Relaxed structures from a DFT study of Nb substituting for Rh at the Σ5 (310)[001] symmetric tilt grain boundary in CsCl-type RhAl

They can include metastable forms and reference structures, such as a clean host or a free molecule. Learned potentials proposed many of the starting structures, and made any amorphous part.

A periodic cell (Al78NbRh77), relaxed in r2SCAN with the first 24 atoms held:
156
Lattice="8.9356 0 0 0 9.419 0 0 0 25.4271" pbc="T T T"
Rh 0 4.357 0
Rh 2.979 4.357 0
Rh 5.957 4.357 0
Al 1.489 8.92 0
Al 4.468 8.92 0
Al 7.446 8.92 0
Rh 0 1.324 1.293
Rh 2.979 1.324 1.293
Rh 5.957 1.324 1.293
Al 1.489 6.071 1.302
Al 4.468 6.071 1.302
Al 7.446 6.071 1.302
Al 1.489 3.238 1.938
Al 4.468 3.238 1.938
Al 7.446 3.238 1.938
Al 1.489 3.238 23.49
Al 4.468 3.238 23.49
Al 7.446 3.238 23.49
Rh 0 1.324 24.134
Rh 2.979 1.324 24.134
Rh 5.957 1.324 24.134
Al 1.489 6.071 24.125
Al 4.468 6.071 24.125
Al 7.446 6.071 24.125
Rh 0 7.961 2.071
Rh 2.978 7.961 2.071
Rh 5.958 7.961 2.071
Al 1.488 0.447 3.05
Al 4.468 0.446 3.05
Al 7.447 0.447 3.05
Rh 0 5.103 3.051
Rh 2.978 5.103 3.052
Rh 5.957 5.103 3.052
Rh 0 2.351 4.015
Rh 2.978 2.351 4.014
Rh 5.957 2.351 4.014
Al 1.489 7.059 3.959
Al 4.468 7.059 3.958
Al 7.447 7.058 3.96
Al 1.489 4.2 4.94
Al 4.468 4.2 4.941
Al 7.446 4.2 4.94
Rh -0.001 8.936 4.942
Rh 2.977 8.936 4.941
Rh 5.957 8.937 4.941
Rh 0 6.112 5.841
Rh 2.979 6.111 5.844
Rh 5.955 6.111 5.844
Al 1.489 1.416 5.867
Al 4.467 1.415 5.866
Al 7.446 1.416 5.867
Rh -0.001 3.3 6.838
Rh 2.979 3.295 6.839
Rh 5.955 3.295 6.84
Al 1.491 8.004 6.816
Al 4.467 8.007 6.807
Al 7.443 8.004 6.816
Rh -0.001 0.482 7.746
Rh 2.978 0.476 7.75
Rh 5.956 0.476 7.75
Al 1.491 5.206 7.741
Al 4.467 5.204 7.745
Al 7.443 5.206 7.741
Rh 8.935 7.08 8.646
Al 4.467 2.333 8.742
Al 1.486 2.353 8.74
Al 7.449 2.353 8.741
Rh 2.99 7.071 8.661
Rh 5.944 7.071 8.661
Rh -0.001 4.308 9.615
Rh 2.993 4.287 9.622
Rh 5.942 4.288 9.623
Al 1.483 8.98 9.658
Al 4.467 8.971 9.666
Al 7.45 8.98 9.659
Rh 2.973 1.451 10.644
Rh 5.96 1.45 10.644
Rh 8.934 1.456 10.635
Al 1.563 6.173 10.597
Al 7.371 6.174 10.598
Al 4.467 6.158 10.786
Al 1.466 3.373 11.415
Al 4.466 3.353 11.416
Al 7.467 3.373 11.415
Rh -0.001 8.005 11.393
Rh 2.973 8.078 11.421
Rh 5.96 8.077 11.422
Al 1.435 0.461 12.715
Al 4.468 0.492 12.715
Al 7.501 0.461 12.715
Rh 2.987 5.062 12.716
Rh 5.95 5.061 12.715
Nb 0.001 5.506 12.715
Al 1.469 3.375 14.015
Al 4.469 3.353 14.014
Al 7.471 3.374 14.015
Rh 0.001 8.005 14.035
Rh 2.975 8.077 14.004
Rh 5.964 8.078 14.005
Al 4.469 6.16 14.644
Rh 0.002 1.456 14.794
Rh 2.976 1.451 14.785
Rh 5.963 1.451 14.785
Al 1.564 6.175 14.833
Al 7.374 6.175 14.832
Rh 0.001 4.309 15.814
Rh 2.994 4.288 15.806
Rh 5.944 4.288 15.806
Al 1.486 8.98 15.769
Al 4.469 8.97 15.762
Al 7.452 8.98 15.77
Al 4.469 2.335 16.687
Al 1.487 2.354 16.689
Al 7.451 2.354 16.688
Rh 0.001 7.082 16.783
Rh 2.992 7.072 16.768
Rh 5.946 7.072 16.768
Rh 0.001 0.483 17.682
Rh 2.98 0.477 17.678
Rh 5.957 0.477 17.678
Al 1.493 5.207 17.688
Al 4.469 5.205 17.683
Al 7.445 5.206 17.688
Rh 0.001 3.3 18.591
Rh 2.981 3.296 18.588
Rh 5.957 3.296 18.588
Al 1.493 8.004 18.612
Al 4.469 8.008 18.62
Al 7.445 8.004 18.612
Al 1.49 1.417 19.561
Al 4.468 1.416 19.562
Al 7.447 1.417 19.561
Rh 0 6.112 19.587
Rh 2.98 6.111 19.585
Rh 5.956 6.111 19.585
Al 1.49 4.2 20.488
Al 4.468 4.2 20.487
Al 7.447 4.2 20.488
Rh 0 8.936 20.485
Rh 2.978 8.936 20.487
Rh 5.958 8.936 20.487
Rh 0 2.351 21.413
Rh 2.979 2.351 21.414
Rh 5.957 2.351 21.414
Al 1.489 7.058 21.468
Al 4.468 7.059 21.47
Al 7.447 7.058 21.468
Al 1.489 0.448 22.378
Al 4.468 0.448 22.378
Al 7.447 0.448 22.378
Rh 0 5.103 22.377
Rh 2.978 5.103 22.377
Rh 5.957 5.103 22.376
Rh 2.977 7.962 23.357
Rh 5.957 7.962 23.356
Rh 8.935 7.962 23.356

A periodic cell (Al78NbRh77), relaxed in r2SCAN with the first 24 atoms held:
156
Lattice="8.9356 0 0 0 9.419 0 0 0 25.4271" pbc="T T T"
Rh 0 4.357 0
Rh 2.979 4.357 0
Rh 5.957 4.357 0
Al 1.489 8.92 0
Al 4.468 8.92 0
Al 7.446 8.92 0
Rh 0 1.324 1.293
Rh 2.979 1.324 1.293
Rh 5.957 1.324 1.293
Al 1.489 6.071 1.302
Al 4.468 6.071 1.302
Al 7.446 6.071 1.302
Al 1.489 3.238 1.938
Al 4.468 3.238 1.938
Al 7.446 3.238 1.938
Al 1.489 3.238 23.49
Al 4.468 3.238 23.49
Al 7.446 3.238 23.49
Rh 0 1.324 24.134
Rh 2.979 1.324 24.134
Rh 5.957 1.324 24.134
Al 1.489 6.071 24.125
Al 4.468 6.071 24.125
Al 7.446 6.071 24.125
Rh 0 7.956 2.077
Rh 2.978 7.955 2.075
Rh 5.957 7.955 2.075
Al 1.489 0.433 3.049
Al 4.468 0.433 3.047
Al 7.446 0.433 3.049
Rh -0.001 5.091 3.052
Rh 2.978 5.092 3.054
Rh 5.957 5.092 3.054
Rh 0 2.331 4.015
Rh 2.977 2.333 4.012
Rh 5.957 2.332 4.013
Al 1.488 7.04 3.963
Al 4.467 7.04 3.963
Al 7.446 7.04 3.963
Al 1.488 4.177 4.939
Al 4.467 4.178 4.939
Al 7.446 4.177 4.939
Rh 2.977 8.909 4.944
Rh 5.957 8.909 4.944
Rh 0 8.909 4.952
Al 1.491 1.388 5.859
Al 4.467 1.389 5.852
Al 7.444 1.388 5.859
Rh -0.001 6.081 5.853
Rh 2.976 6.081 5.852
Rh 5.958 6.081 5.852
Rh -0.001 3.266 6.841
Rh 2.978 3.262 6.837
Rh 5.956 3.262 6.837
Al 1.485 7.955 6.828
Al 4.467 7.959 6.818
Al 7.45 7.954 6.828
Rh 0 0.445 7.741
Rh 2.984 0.437 7.736
Rh 5.95 0.438 7.735
Al 4.467 5.163 7.745
Al 1.486 5.164 7.752
Al 7.448 5.164 7.752
Al 1.488 2.301 8.734
Al 4.467 2.292 8.724
Al 7.447 2.301 8.734
Rh 2.985 7.014 8.677
Rh 5.949 7.013 8.677
Rh 8.935 7.016 8.727
Rh -0.001 4.219 9.635
Rh 2.991 4.232 9.628
Rh 5.942 4.231 9.627
Al 1.501 8.938 9.586
Al 7.433 8.94 9.585
Al 4.467 8.907 9.662
Rh 0 1.325 10.647
Rh 2.987 1.397 10.627
Rh 5.947 1.396 10.627
Al 1.557 6.025 10.676
Al 7.375 6.022 10.674
Al 4.467 6.162 10.783
Al 1.499 3.272 11.409
Al 4.466 3.303 11.419
Al 7.434 3.272 11.409
Rh 2.887 8.053 11.389
Rh 6.049 8.052 11.388
Nb 8.932 7.957 11.749
Rh 8.935 4.97 12.633
Al 4.469 0.433 12.7
Rh 2.98 5.054 12.704
Rh 5.955 5.055 12.703
Al 1.58 0.642 12.788
Al 7.358 0.643 12.788
Al 1.5 3.377 14.027
Al 4.47 3.393 14.031
Al 7.439 3.376 14.027
Rh 2.963 8.133 14.021
Rh 5.978 8.133 14.021
Rh 0.004 8.25 14.082
Al 1.467 6.212 14.607
Al 4.469 6.216 14.633
Al 7.472 6.212 14.606
Rh 2.994 1.507 14.825
Rh 5.947 1.507 14.825
Rh 0.003 1.504 14.86
Rh 0.001 4.364 15.768
Rh 2.978 4.364 15.781
Rh 5.961 4.364 15.781
Al 1.547 9.037 15.845
Al 4.47 9.004 15.784
Al 7.393 9.037 15.845
Al 1.496 2.41 16.706
Al 4.469 2.417 16.709
Al 7.443 2.41 16.707
Rh 0.002 7.108 16.742
Rh 2.982 7.101 16.743
Rh 5.958 7.101 16.743
Rh 0.001 0.517 17.69
Rh 2.992 0.525 17.7
Rh 5.946 0.525 17.699
Al 4.469 5.247 17.672
Al 1.486 5.25 17.668
Al 7.452 5.25 17.668
Rh 0.001 3.338 18.586
Rh 2.979 3.34 18.589
Rh 5.96 3.34 18.589
Al 1.49 8.025 18.599
Al 4.469 8.023 18.597
Al 7.448 8.025 18.599
Al 1.488 1.444 19.567
Al 7.449 1.444 19.567
Al 4.469 1.451 19.578
Rh 0.001 6.136 19.583
Rh 2.978 6.139 19.575
Rh 5.959 6.139 19.575
Al 1.489 4.228 20.488
Al 4.468 4.229 20.488
Al 7.448 4.228 20.488
Rh 0.001 8.955 20.48
Rh 2.98 8.956 20.482
Rh 5.957 8.956 20.482
Rh 0 2.369 21.415
Rh 2.977 2.371 21.415
Rh 5.959 2.371 21.415
Al 1.49 7.075 21.465
Al 4.468 7.074 21.464
Al 7.446 7.075 21.465
Al 1.49 0.456 22.373
Al 4.468 0.457 22.374
Al 7.446 0.456 22.373
Rh 0 5.113 22.378
Rh 2.978 5.116 22.374
Rh 5.957 5.116 22.374
Rh -0.001 7.967 23.354
Rh 2.978 7.967 23.355
Rh 5.957 7.967 23.355

A periodic cell (Al78NbRh77), relaxed in r2SCAN with the first 24 atoms held:
156
Lattice="8.9356 0 0 0 9.419 0 0 0 25.4271" pbc="T T T"
Rh 0 4.357 0
Rh 2.979 4.357 0
Rh 5.957 4.357 0
Al 1.489 8.92 0
Al 4.468 8.92 0
Al 7.446 8.92 0
Rh 0 1.324 1.293
Rh 2.979 1.324 1.293
Rh 5.957 1.324 1.293
Al 1.489 6.071 1.302
Al 4.468 6.071 1.302
Al 7.446 6.071 1.302
Al 1.489 3.238 1.938
Al 4.468 3.238 1.938
Al 7.446 3.238 1.938
Al 1.489 3.238 23.49
Al 4.468 3.238 23.49
Al 7.446 3.238 23.49
Rh 0 1.324 24.134
Rh 2.979 1.324 24.134
Rh 5.957 1.324 24.134
Al 1.489 6.071 24.125
Al 4.468 6.071 24.125
Al 7.446 6.071 24.125
Rh -0.001 7.969 2.08
Rh 2.977 7.967 2.072
Rh 5.958 7.967 2.073
Al 1.488 0.457 3.057
Al 4.467 0.457 3.056
Al 7.446 0.457 3.057
Rh -0.001 5.115 3.06
Rh 2.978 5.115 3.056
Rh 5.957 5.115 3.056
Rh 0 2.368 4.02
Rh 2.975 2.369 4.013
Rh 5.96 2.369 4.013
Al 1.488 7.075 3.966
Al 4.467 7.075 3.964
Al 7.447 7.075 3.966
Al 1.487 4.225 4.949
Al 4.467 4.222 4.946
Al 7.447 4.225 4.95
Rh 2.976 8.956 4.948
Rh 5.958 8.956 4.948
Rh -0.001 8.96 4.966
Rh 2.974 6.14 5.85
Rh 5.96 6.14 5.85
Al 1.485 1.444 5.876
Al 4.467 1.45 5.857
Al 7.449 1.444 5.876
Rh -0.001 6.144 5.864
Rh 2.971 3.329 6.842
Rh 5.963 3.328 6.842
Al 1.487 8.03 6.84
Al 4.467 8.029 6.828
Al 7.447 8.03 6.84
Rh -0.001 3.334 6.854
Rh 2.988 0.52 7.735
Rh 5.946 0.52 7.735
Al 4.467 5.243 7.72
Rh 8.935 0.526 7.787
Al 1.477 5.244 7.765
Al 7.457 5.244 7.765
Al 4.467 2.389 8.738
Rh 2.986 7.095 8.68
Rh 5.947 7.095 8.68
Rh 8.935 7.105 8.717
Al 1.481 2.396 8.772
Al 7.453 2.395 8.772
Rh 3.003 4.372 9.608
Rh 5.931 4.371 9.608
Al 1.556 8.989 9.591
Al 7.376 8.989 9.591
Rh -0.001 4.357 9.681
Al 4.466 9.029 9.651
Rh 2.998 1.511 10.628
Rh 5.934 1.51 10.628
Al 1.486 6.226 10.793
Al 4.467 6.211 10.798
Al 7.447 6.225 10.793
Nb 0 1.405 10.964
Al 4.467 3.404 11.402
Al 1.624 3.494 11.402
Al 7.31 3.491 11.403
Rh 2.982 8.129 11.411
Rh 5.951 8.128 11.412
Rh 8.934 8.243 11.408
Al 4.468 0.503 12.722
Rh 0.001 5.02 12.737
Rh 2.994 5.105 12.77
Rh 5.943 5.104 12.771
Al 1.669 0.421 12.897
Al 7.267 0.422 12.896
Al 1.505 3.26 13.972
Al 4.47 3.3 14.009
Al 7.434 3.259 13.971
Rh 0.002 7.995 13.986
Rh 3.014 8.011 14.04
Rh 5.927 8.011 14.042
Rh 0.002 1.377 14.739
Al 1.491 6.115 14.678
Al 4.47 6.101 14.733
Al 7.448 6.115 14.678
Rh 3.005 1.404 14.854
Rh 5.935 1.404 14.856
Rh 0.002 4.24 15.752
Rh 2.973 4.247 15.784
Rh 5.966 4.247 15.784
Al 1.495 8.903 15.763
Al 4.47 8.913 15.812
Al 7.444 8.903 15.764
Al 1.482 2.311 16.683
Al 4.469 2.328 16.73
Al 7.456 2.311 16.684
Rh 0.002 7.016 16.735
Rh 2.978 7.011 16.758
Rh 5.961 7.011 16.759
Rh 0.001 0.443 17.643
Rh 2.975 0.438 17.686
Rh 5.963 0.438 17.687
Al 1.486 5.164 17.663
Al 4.469 5.163 17.673
Al 7.453 5.164 17.663
Rh 0.001 3.267 18.574
Rh 2.974 3.268 18.586
Rh 5.964 3.268 18.586
Al 1.489 7.963 18.596
Al 4.469 7.962 18.606
Al 7.448 7.963 18.596
Al 1.488 1.388 19.556
Al 4.468 1.388 19.563
Al 7.449 1.388 19.556
Rh 0.001 6.083 19.569
Rh 2.977 6.081 19.577
Rh 5.96 6.081 19.577
Al 1.489 4.181 20.485
Al 4.468 4.179 20.484
Al 7.448 4.181 20.485
Rh 0.001 8.914 20.466
Rh 2.978 8.911 20.481
Rh 5.959 8.911 20.481
Rh 0 2.333 21.406
Rh 2.977 2.334 21.41
Rh 5.958 2.334 21.41
Al 1.49 7.041 21.46
Al 4.468 7.04 21.461
Al 7.447 7.041 21.46
Al 1.489 0.436 22.375
Al 4.468 0.437 22.376
Al 7.447 0.436 22.375
Rh 0 5.093 22.371
Rh 2.978 5.093 22.374
Rh 5.957 5.093 22.374
Rh 0 7.956 23.348
Rh 2.978 7.956 23.351
Rh 5.958 7.956 23.351

A periodic cell (Al78NbRh77), relaxed in r2SCAN with the first 24 atoms held:
156
Lattice="8.9356 0 0 0 9.419 0 0 0 25.4271" pbc="T T T"
Rh 0 4.357 0
Rh 2.979 4.357 0
Rh 5.957 4.357 0
Al 1.489 8.92 0
Al 4.468 8.92 0
Al 7.446 8.92 0
Rh 0 1.324 1.293
Rh 2.979 1.324 1.293
Rh 5.957 1.324 1.293
Al 1.489 6.071 1.302
Al 4.468 6.071 1.302
Al 7.446 6.071 1.302
Al 1.489 3.238 1.938
Al 4.468 3.238 1.938
Al 7.446 3.238 1.938
Al 1.489 3.238 23.49
Al 4.468 3.238 23.49
Al 7.446 3.238 23.49
Rh 0 1.324 24.134
Rh 2.979 1.324 24.134
Rh 5.957 1.324 24.134
Al 1.489 6.071 24.125
Al 4.468 6.071 24.125
Al 7.446 6.071 24.125
Rh 0 7.965 2.074
Rh 2.976 7.966 2.07
Rh 5.96 7.966 2.07
Al 1.488 0.451 3.057
Al 4.468 0.452 3.056
Al 7.447 0.451 3.057
Rh -0.001 5.111 3.055
Rh 2.978 5.111 3.05
Rh 5.957 5.111 3.05
Al 4.467 7.082 3.946
Rh -0.001 2.36 4.005
Rh 2.978 2.359 4.01
Rh 5.956 2.36 4.01
Al 1.484 7.073 3.965
Al 7.45 7.073 3.965
Al 1.486 4.211 4.938
Al 4.467 4.213 4.934
Al 7.448 4.211 4.938
Rh 2.976 8.947 4.953
Rh 5.957 8.947 4.953
Rh 8.935 8.95 4.957
Rh 2.995 6.141 5.831
Rh 5.938 6.141 5.831
Al 1.483 1.439 5.866
Al 4.467 1.417 5.862
Al 7.451 1.439 5.866
Rh -0.001 6.138 5.852
Rh 2.998 3.305 6.824
Rh 5.936 3.305 6.824
Rh 8.935 3.325 6.832
Al 1.478 8.021 6.857
Al 4.466 8.015 6.856
Al 7.454 8.021 6.856
Al 1.592 5.221 7.654
Al 7.341 5.222 7.654
Rh 2.972 0.505 7.753
Rh 5.96 0.505 7.753
Rh 8.934 0.521 7.751
Al 4.466 5.226 7.779
Al 1.496 2.394 8.739
Al 7.436 2.393 8.739
Rh 8.933 7.03 8.719
Rh 2.974 7.087 8.711
Rh 5.957 7.087 8.71
Al 4.466 2.4 8.752
Nb 8.934 4.589 9.632
Al 1.478 9.003 9.65
Al 4.466 9.018 9.624
Rh 2.987 4.334 9.658
Rh 5.946 4.334 9.656
Al 7.453 9.003 9.65
Rh 2.981 1.499 10.64
Rh 5.949 1.498 10.64
Rh 8.933 1.493 10.636
Al 4.466 6.192 10.815
Al 1.622 6.232 11.027
Al 7.311 6.232 11.025
Al 4.466 3.394 11.424
Rh 8.933 8.113 11.408
Rh 3.01 8.186 11.424
Rh 5.921 8.184 11.425
Al 1.514 3.38 11.451
Al 7.417 3.38 11.451
Al 1.481 0.497 12.716
Al 4.468 0.536 12.749
Al 7.455 0.497 12.716
Rh 0 5.045 12.817
Rh 3.003 5.053 12.843
Rh 5.933 5.053 12.844
Al 1.493 3.315 14.05
Al 7.446 3.315 14.049
Rh 0.003 8.049 14.011
Rh 2.98 8.06 14.016
Rh 5.961 8.06 14.017
Al 4.47 3.301 14.05
Al 1.496 6.155 14.709
Al 4.469 6.163 14.723
Al 7.442 6.155 14.71
Rh 0.002 1.419 14.8
Rh 2.982 1.418 14.82
Rh 5.958 1.418 14.82
Rh 0.001 4.283 15.806
Rh 2.982 4.275 15.814
Rh 5.956 4.275 15.814
Al 1.49 8.938 15.776
Al 4.47 8.935 15.781
Al 7.45 8.939 15.777
Al 1.488 2.33 16.704
Al 4.469 2.327 16.709
Al 7.451 2.33 16.704
Rh 0.002 7.047 16.757
Rh 2.979 7.042 16.762
Rh 5.961 7.041 16.762
Rh 0.002 0.459 17.68
Rh 2.979 0.457 17.685
Rh 5.96 0.457 17.685
Al 1.49 5.19 17.686
Al 4.469 5.189 17.688
Al 7.449 5.19 17.686
Rh 0.002 3.284 18.589
Rh 2.98 3.283 18.593
Rh 5.959 3.283 18.593
Al 1.49 7.983 18.608
Al 4.469 7.982 18.608
Al 7.449 7.983 18.608
Al 1.49 1.402 19.564
Al 4.469 1.401 19.565
Al 7.447 1.402 19.564
Rh 0.001 6.099 19.583
Rh 2.979 6.098 19.585
Rh 5.958 6.098 19.585
Al 1.49 4.19 20.49
Al 4.468 4.19 20.491
Al 7.447 4.19 20.49
Rh 0.001 8.924 20.484
Rh 2.979 8.923 20.485
Rh 5.958 8.923 20.485
Rh 0 2.343 21.412
Rh 2.978 2.342 21.414
Rh 5.958 2.342 21.413
Al 1.489 7.051 21.468
Al 4.468 7.051 21.468
Al 7.447 7.051 21.468
Al 1.49 0.442 22.378
Al 4.468 0.442 22.378
Al 7.446 0.442 22.378
Rh 0 5.099 22.376
Rh 2.978 5.098 22.377
Rh 5.957 5.099 22.377
Rh -0.001 7.959 23.356
Rh 2.978 7.959 23.356
Rh 5.956 7.959 23.355

A slab (Al78NbRh77), relaxed in r2SCAN with the first 24 atoms held:
156
Lattice="8.9356 0 0 0 9.419 0 0 0 38.47" pbc="T T F"
Al 1.491 3.22 15.878
Al 4.47 3.22 15.878
Al 7.448 3.22 15.878
Rh 0.002 1.298 16.538
Rh 2.98 1.298 16.538
Rh 5.959 1.298 16.538
Al 1.491 6.065 16.52
Al 4.47 6.065 16.52
Al 7.448 6.065 16.52
Rh 0.002 4.334 17.822
Rh 2.98 4.334 17.822
Rh 5.959 4.334 17.822
Al 1.491 8.882 17.813
Al 4.47 8.882 17.813
Al 7.448 8.882 17.813
Rh 0.002 1.294 19.109
Rh 2.98 1.294 19.109
Rh 5.959 1.294 19.109
Al 1.491 6.041 19.126
Al 4.47 6.041 19.126
Al 7.448 6.041 19.126
Al 1.491 3.213 19.758
Al 4.47 3.213 19.758
Al 7.448 3.213 19.758
Al 1.479 3.233 6.513
Al 7.46 3.232 6.513
Al 4.469 3.306 6.504
Rh 0.002 1.405 7.315
Rh 3.012 1.458 7.318
Rh 5.927 1.457 7.317
Al 4.469 8.907 8.111
Al 1.585 8.999 8.059
Al 7.354 9 8.062
Rh 0.002 4.312 8.23
Rh 2.964 4.289 8.204
Rh 5.975 4.288 8.204
Nb 0.003 6.855 8.659
Al 1.507 2.372 9.116
Al 4.469 2.412 9.118
Al 7.432 2.372 9.116
Rh 2.921 7.129 9.138
Rh 6.017 7.13 9.137
Al 4.47 5.269 9.966
Rh 0.002 0.458 10.063
Rh 2.988 0.494 10.081
Rh 5.95 0.494 10.081
Al 1.557 5.16 10.093
Al 7.382 5.162 10.092
Al 1.471 7.987 10.925
Al 4.469 7.989 10.935
Al 7.468 7.987 10.924
Rh 0.002 3.289 10.999
Rh 2.996 3.296 11.023
Rh 5.944 3.296 11.023
Al 1.486 1.403 11.936
Al 7.452 1.402 11.936
Rh 0.002 6.113 11.929
Al 4.469 1.396 11.957
Rh 2.995 6.106 11.983
Rh 5.944 6.106 11.983
Al 1.492 4.201 12.877
Al 4.47 4.204 12.886
Al 7.447 4.201 12.877
Rh 0.002 8.919 12.857
Rh 2.977 8.919 12.857
Rh 5.962 8.919 12.856
Rh 0.001 2.342 13.814
Rh 2.979 2.339 13.822
Rh 5.959 2.339 13.821
Al 1.489 7.048 13.832
Al 7.45 7.048 13.832
Al 4.47 7.056 13.848
Al 1.49 0.435 14.752
Al 4.469 0.433 14.754
Al 7.448 0.435 14.752
Rh 0.002 5.101 14.761
Rh 2.978 5.093 14.78
Rh 5.961 5.092 14.78
Rh 0.002 7.951 15.734
Rh 2.978 7.95 15.738
Rh 5.961 7.951 15.738
Rh 0.001 7.934 19.903
Rh 2.98 7.934 19.903
Rh 5.958 7.934 19.903
Al 1.491 0.421 20.874
Al 4.469 0.422 20.874
Al 7.448 0.422 20.874
Rh 0.001 5.079 20.887
Rh 2.98 5.079 20.887
Rh 5.959 5.079 20.887
Rh 0.001 2.324 21.838
Rh 2.98 2.323 21.838
Rh 5.958 2.323 21.838
Al 1.491 7.028 21.795
Al 4.469 7.028 21.795
Al 7.448 7.028 21.795
Al 1.491 4.175 22.772
Al 4.47 4.175 22.772
Al 7.448 4.175 22.772
Rh 0.002 8.91 22.781
Rh 2.981 8.91 22.781
Rh 5.959 8.91 22.781
Al 1.491 1.391 23.69
Al 4.47 1.391 23.691
Al 7.448 1.391 23.691
Rh 0.002 6.086 23.698
Rh 2.981 6.086 23.699
Rh 5.959 6.086 23.699
Al 1.491 7.977 24.65
Al 4.47 7.977 24.649
Al 7.448 7.977 24.649
Rh 0.002 3.262 24.662
Rh 2.981 3.262 24.662
Rh 5.959 3.262 24.662
Rh 0.002 0.46 25.596
Rh 2.981 0.46 25.596
Rh 5.959 0.46 25.596
Al 1.491 5.153 25.598
Al 4.47 5.153 25.599
Al 7.448 5.153 25.598
Rh 0.002 7.05 26.519
Rh 2.98 7.05 26.519
Rh 5.959 7.05 26.519
Al 1.491 2.331 26.576
Al 4.47 2.331 26.576
Al 7.448 2.331 26.576
Rh 0.002 4.205 27.452
Rh 2.981 4.205 27.452
Rh 5.959 4.205 27.452
Al 1.491 8.97 27.481
Al 4.47 8.97 27.481
Al 7.448 8.97 27.481
Al 1.491 6.105 28.411
Al 4.47 6.105 28.411
Al 7.448 6.105 28.411
Rh 0.003 1.449 28.513
Rh 2.981 1.449 28.513
Rh 5.96 1.449 28.513
Rh 0.002 8.019 29.275
Rh 2.981 8.019 29.275
Rh 5.959 8.019 29.275
Al 1.491 3.329 29.484
Al 4.47 3.329 29.484
Al 7.448 3.329 29.484
Rh 0.002 5.222 30.193
Rh 2.98 5.222 30.193
Rh 5.959 5.222 30.193
Al 1.492 0.412 30.344
Al 4.47 0.412 30.344
Al 7.449 0.413 30.344
Al 1.491 6.962 31.218
Al 4.47 6.962 31.218
Al 7.448 6.962 31.218
Rh 0.002 8.768 31.982
Rh 2.981 8.767 31.982
Rh 5.959 8.767 31.982
